Compound, System, Method, Remark, Result
Br_Mo defect at a depth of 4.6 Å in Mo/Si-terminated tetragonal MoSi₂(110), Br relaxes off the site, rev-vdW-DF2, this method missed its lab check on pure metals, "substitution energy (Br taken from gaseous HBr minus ½ H2, Mo returned to solid Mo) 6.97 eV"
Ta in place of one Si atom 1.9 Å below the Co/Si-terminated CoSi2(110) surface, -, rev-vdW-DF2, this method missed its lab check on pure metals, "substitution energy (Ta taken from solid Ta, Si returned to solid Si) 0.29 eV; segregation energy (from the like site 3.8 Å deep, negative if this site is favored) -0.20 eV"
Sc in place of one N atom 2.1 Å below the TiN(100) surface, Sc relaxes off the site, RPBE on rescaled rev-vdW-DF2 geometries, "the same calculation in rev-vdW-DF2 missed its lab check on pure metals; run without spin, though it may be magnetic; metastable, as a structure with a displaced host atom lies over 1 eV lower", "substitution energy (Sc taken from solid Sc, N returned to gaseous NH3 minus 3/2 H2) 9.72 eV; segregation energy (from the like site 4.3 Å deep, negative if this site is favored) 0.43 eV"
H in place of one N atom in the top plane of the N-terminated ε-TaN(10-11) surface, "H sits at the side of the vacancy, whose formation is included", BEEF-vdW on rescaled rev-vdW-DF2 geometries, the same calculation in rev-vdW-DF2 missed its lab check on pure metals, "substitution energy (H taken from gaseous ½ H2, N returned to gaseous NH3 minus 3/2 H2) 1.47 eV; segregation energy (from the like site 4.8 Å deep, negative if this site is favored) -1.38 eV"